Calculated properties

With r²SCAN+rVV10, we obtain for TiN(001) in contact with In2O3(11−20) (corundum structure) (remark: this method failed a lab check: a work of adhesion's change between two substrates) a separation work of 2.08 J m⁻², a work of adhesion (capped at twice the metal surface energy) of 2.08 J m⁻² and an angle of contact of 80 deg.

Calculations on CuAu(101) in contact with RhSi(110) (FeSi type) with r²SCAN+rVV10 yield a separation work of 2.58 J m⁻², a work of adhesion (capped at twice the metal surface energy) of 2.58 J m⁻², an angle of contact of 33 deg and an equilibrium interfacial distance d_0 of 1.65 Å.

Calculations on tetragonal CuGaSe2(110)/cubic GaP(110) with r²SCAN+rVV10 yield an ideal work of adhesion of 1.56 J m⁻², a d_min across the interface of 2.20 Å and a dipole-induced energy shift at the interface of 0.00 eV.

Calculations on tetragonal MoO2(101)/rhombohedral ZrCl2(0001) with r²SCAN+rVV10 (remark: this method failed a lab check: work of separation) yield an ideal work of separation (W_sep) of 0.38 J m⁻².

Calculations on rhombohedral SrZrN2(10-14)/cubic GeTe(110) with r²SCAN+rVV10 yield an ideal work of separation (W_sep) of 0.93 J m⁻², a minimum atom–atom distance between film and substrate of 1.81 Å and a dipole-induced potential shift at the interface of -2.07 eV.

Calculations on tetragonal HgCdTe2(001) [zincblende (100)]/cubic SrZrO3(100) with r²SCAN+rVV10 yield an ideal work of separation (W_sep) of 0.50 J m⁻², a minimum atom–atom distance between film and substrate of 2.32 Å and a dipole-induced potential shift at the interface of 1.41 eV.

Calculations on cubic SrS(100)/tetragonal CdSnP2(100) with r²SCAN+rVV10 yield an ideal work of separation (W_sep) of 0.31 J m⁻², a minimum atom–atom distance between film and substrate of 3.11 Å and a dipole-induced potential shift at the interface of -0.25 eV.

With r²SCAN+rVV10, we obtain for monoclinic MoO2(10-1)/monoclinic NbTe2(20-1) an ideal work of separation (W_sep) of 0.29 J m⁻², a minimum atom–atom distance between film and substrate of 3.08 Å and a Φ(MoO2) − Φ(NbTe2) of 1.10 eV.

With r²SCAN+rVV10, we obtain for I-43d Bi4Si3O12(100) on Fm-3m SrTe(100) an ideal work of separation (W_sep) of 0.73 J m⁻², a minimum atom–atom distance between film and substrate of 2.34 Å and a dipole-induced potential shift at the interface of -0.11 eV.

Calculations on hexagonal AlB2(10-11)/cubic ZnGa2O4(110) with r²SCAN+rVV10 (remark: this method failed a lab check: work of separation) yield an ideal work of separation (W_sep) of 1.85 J m⁻².

With r²SCAN+rVV10, we obtain for hexagonal YSi2(10-11)/cubic Nb3Ge(100) an ideal work of separation (W_sep) of 2.99 J m⁻², a minimum atom–atom distance between film and substrate of 2.42 Å and a Φ(YSi2) − Φ(Nb3Ge) of 0.43 eV.

With r²SCAN+rVV10, we obtain for R-3m Y2C(0001) on Pbcn FeAl3Si2(110) an ideal work of separation (W_sep) of 2.50 J m⁻², a minimum atom–atom distance between film and substrate of 2.79 Å and a Φ(Y2C) − Φ(FeAl3Si2) of -0.46 eV.

With r²SCAN+rVV10, we obtain for I4/mmm TiAl3(112) on P-1 HfZrO4(001) [baddeleyite (001)] (remark: this method failed a lab check: work of separation) an ideal work of separation (W_sep) of 1.89 J m⁻².

Calculations on cubic SiGe(110)/orthorhombic Bi2MoO6(100) with r²SCAN+rVV10 yield an ideal work of separation (W_sep) of 1.71 J m⁻², a minimum atom–atom distance between film and substrate of 1.65 Å and a dipole-induced potential shift at the interface of -0.02 eV.

Calculations on cubic BeSe(100)/hexagonal BeO(10-10) with r²SCAN+rVV10 yield an ideal work of separation (W_sep) of 0.76 J m⁻², a minimum atom–atom distance between film and substrate of 1.60 Å and a dipole-induced potential shift at the interface of 1.65 eV.

With r²SCAN+rVV10, we obtain for cubic TaC(100)/trigonal HfS2(0001) (remark: this method failed a lab check: work of separation) an ideal work of separation (W_sep) of 0.95 J m⁻².